crystal & symmetry & system & functional & result \\
\hline
LaMoO₄(100) slab & Cmcm, orthorhombic & outermost layer LaMoO₄, subsurface LaMoO₄, from the bulk band edges & r²SCAN+U & ionization energy 4.87 eV \\
Cu2HgSnS4 & I-42m & (101) surface, ending in Hg over S & DFT-r2SCAN & E_vac − E_F 5.64 eV \\